At the vdW-DF2 level, AlB2-type CrB2 (P6/mmm) (+1.5% biaxial strain in the (11-20) plane) shows a total magnetic moment per atom of 0.57 μB/atom.
According to DFT (PBEsol), strontium ruthenium mercury oxide (Sr₂RuHgO₆) (C2/m) (in the Sr₂RuZnO₆ lattice) has a total magnetic moment per atom of 0.20 μB/atom.
At the PBEsol+SOC level, FePSe (Pmn2₁) shows a total magnetic moment per atom of 0.25 μB/atom.
According to DFT (PBEsol), copper nickel oxide (CuNiO₂) (C2/m) (-0.5% biaxial strain parallel to (001)) has a total magnetic moment per atom of 0.25 μB/atom.
At the r2SCAN+rVV10 level, V2CrMoPt8 (Fmmm) (remark: not the ground state; doubtful) shows a total magnetic moment per atom of 0.07 μB/atom.
At the HSE06 hybrid DFT level, Sr₄CoAu intermetallic (P4/mmm) shows a total magnetic moment per atom of 0.30 μB/atom.
At the vdW-DF-C09 level, Ni2Co3Pd (P-6m2) (-1% biaxial strain in the (11-20) plane) shows a total magnetic moment per atom of 1.14 μB/atom.
At the r2SCAN meta-GGA level, CoNi₃Mn₂ intermetallic (P3m1) shows a total magnetic moment per atom of 1.76 μB/atom.